- C15H17ClN2 (space group P-1): r²SCAN+rVV10 E_above_hull 191 meV atom⁻¹, atomization energy per atom 4.81 eV/atom, calculated density 1.39 g/cc
- orthorhombic Hf5P7Pd9 (space group Amm2, No. 38): r2SCAN ε1 at 633 nm 4.9, absorptive part ε2 of the complex permittivity for 633 nm light 20
- UHTe2 (space group R3m): r²SCAN+rVV10 theoretical minimum direct band gap 0.26 eV, theoretical band gap with SOC 0.12 eV
- Ba2Pt3Zn6 (space group P-62m): r2SCAN Ba-site Vzz -1.87 ×10²¹ V/m², EFG asymmetry parameter η at the Ba site 0.00, unsigned quadrupole coupling constant (QCC) of Ba 10.7 MHz, highest NQR transition frequency for Ba 5.34 MHz
- tetragonal MgSn3Te4 (space group P4/mmm, No. 123): r²SCAN+rVV10 11 component of the elastic stiffness tensor in Voigt notation 85.4 GPa, 12 component of the elastic stiffness tensor in Voigt notation 46.0 GPa, 13 component of the elastic stiffness tensor in Voigt notation 8.3 GPa, 33 component of the elastic stiffness tensor in Voigt notation 130 GPa, 44 component of the elastic stiffness tensor in Voigt notation 17.5 GPa, 66 component of the elastic stiffness tensor in Voigt notation 58.8 GPa
- orthorhombic Au2SiSr (space group Cmcm, No. 63): r2SCAN electronic density of states N(EF) with SO coupling 0.32 per eV per atom
- triclinic C8H12BiCu2I5N4 (space group P-1, No. 2): r²SCAN+rVV10 per-atom electron population of the occupied I(5p) states 5.4, occupied I 5p band centre relative to the VBM -2.18 eV
- V6AuAl5 (space group Immm): r2SCAN volume scaling exponent of the magnetic moment 1.68, incompressibility K 125 GPa
- hexagonal CuInSc (space group P-6m2, No. 187): r2SCAN unsigned quadrupole coupling constant (QCC) of Cu 24.1 MHz, highest NQR transition frequency for Cu 12.1 MHz, In-site Vzz 17.5 ×10²¹ V/m², EFG asymmetry parameter η at the In site 0.00, unsigned quadrupole coupling constant (QCC) of In 327 MHz, highest NQR transition frequency for In 54.5 MHz
- hexagonal Ba3HfMn2O9 (space group P6_3/mmc, No. 194): r²SCAN+U shear modulus G 88.9 GPa, modulus of elasticity in tension 222 GPa, Poisson's ratio (μ) 0.25, calculated density 7.04 g/cc, incompressibility K 146 GPa, universal elastic anisotropy (AU) 0.07
- trigonal Cl9Hg2Rb3Sr (space group P-3m1, No. 164): r²SCAN+rVV10 theoretical smallest direct gap including spin–orbit coupling (SOC) 1.78 eV
- orthorhombic CoInSc4 (space group Immm, No. 71): r2SCAN theoretical band gap 0.00 eV
- K3MnH6 (space group Fm-3m): HSE06 theoretical band gap 2.60 eV
- orthorhombic In2Sn9Sr3 (space group Immm, No. 71): r2SCAN width of the hyperbolic frequency range 0.00 eV, mean interband ε″ (800–2500 nm) 57
- monoclinic Mg6PtZn5 (space group P2/m, No. 10): r2SCAN CIELAB lightness 94, a* coordinate in CIELAB color space -1, colour coordinate b* 4, C*ab 4
- monoclinic HfK2NpS4 (space group P2/m, No. 10): r2SCAN nearest-neighbour Hf–S distance 2.60 angstrom, nearest-neighbour Np–S distance 2.80 angstrom, nearest-neighbour K–S distance 3.08 angstrom
- Y2Ti4O11 (space group C2/c): r2SCAN 11 component of the elastic stiffness tensor in Voigt notation 162 GPa, 12 component of the elastic stiffness tensor in Voigt notation 115 GPa, 13 component of the elastic stiffness tensor in Voigt notation 104 GPa, 22 component of the elastic stiffness tensor in Voigt notation 325 GPa, 23 component of the elastic stiffness tensor in Voigt notation 118 GPa, 33 component of the elastic stiffness tensor in Voigt notation 241 GPa
- HgPdF5 (space group C2/c): r2SCAN absolute value of the spin moment μS at the Pd site (SOC included) 0.47 μB
- monoclinic Ag4Br2S (space group P2_1/m, No. 11): r²SCAN+rVV10 conduction-band effective mass along a 0.33 m0, me* along b 0.43 m0, effective mass of electrons along the ab-plane normal 0.60 m0
- triclinic Cr2O24P6Ti3V (space group P1, No. 1): r²SCAN+U conduction-band density-of-states effective mass 13 m0, effective density of states for electrons at room temperature 1.2e+21 cm⁻³, splitting between the lowest CB and the next like-spin CB 0.01 eV, energy of the opposite-spin conduction band minimum above the CBM 0.13 eV, valence-band density-of-states effective mass 14 m0, NV (300 K) 1.4e+21 cm⁻³
- orthorhombic Ca2Cu2Rh (space group Immm, No. 71): r2SCAN per-atom electron population of the occupied Rh(4d) states 8.9, barycentre of the filled part of the Rh 4d band referenced to the Fermi energy -1.91 eV, per-atom electron population of the occupied Cu(3d) states 9.8, barycentre of the filled part of the Cu 3d band referenced to the Fermi energy -3.10 eV
- monoclinic CuInMgTe3 (space group Cm, No. 8): HSE06 theoretical band gap 1.42 eV
- LaCuOSe (space group P4/nmm): r²SCAN shifted to the HSE06 gap ordinary refractive index at 589 nm 2.77, c-axis refractive index at 589 nm 2.63
- monoclinic C12H9ClN4O6 (space group P2_1, No. 4): r²SCAN+rVV10 electron band mass 10.00 m0